strontium germanide Sr5Ge3 [No. 140], (102)-oriented surface by r2SCAN → surface energy γ 0.7 J/m^2
molybdenum cobalt germanide MoCoGe [No. 216], (331)-oriented surface by r2SCAN → surface energy γ 1.8 J/m^2
calcium lanthanum oxide CaLaO2 [No. 166], (10-11)-oriented surface by r2SCAN → surface energy γ 1.0 J/m^2
RbFe(CO3)2(02-27) surface [No. 146] by r²SCAN+U+rVV10 → surface energy γ 0.5 J/m^2
TiTa2Fe2CoAs3(001) surface [No. 44], NM calculation by r2SCAN (remark: may be polar) → surface energy γ 2.5 J/m^2
terbium iron silicide Tb2FeSi2 [No. 12], (20-1)-oriented surface by r2SCAN → surface energy γ 1.0 J/m^2
LiMgMnIn13GaAs16 [C2], (10-1) surface by r²SCAN+rVV10 → surface energy γ 0.7 J/m^2
barium molybdenum oxide Ba3Mo2O9 [No. 167], (10-14)-oriented surface by r2SCAN → surface energy γ 0.6 J/m^2
Pt2ZnAl intermetallic [No. 139], (114)-oriented surface by r²SCAN+rVV10 → surface energy γ 1.8 J/m^2
sodium tin sulfide Na2SnS3 [No. 12], (111)-oriented surface by r²SCAN+rVV10 → surface energy γ 0.6 J/m^2
TiSi2N4(0001) surface [No. 164] by r²SCAN+rVV10 → surface energy γ 0.2 J/m^2
magnesium zinc sulfide Mg2ZnS3 [No. 36], (010)-oriented surface by r2SCAN → surface energy γ 0.6 J/m^2
calcium tin telluride Ca2Sn5Te8 [No. 123], (100)-oriented surface by r²SCAN+rVV10 → surface energy γ 0.3 J/m^2
niobium vanadium oxide Nb5VO15 [No. 9], (100)-oriented surface by r2SCAN → surface energy γ 0.5 J/m^2
Ti2BN(101) surface [No. 63] by r2SCAN → surface energy γ 2.1 J/m^2
Lu3Ag2Zn2 intermetallic [No. 139], (112)-oriented surface by r2SCAN → surface energy γ 1.4 J/m^2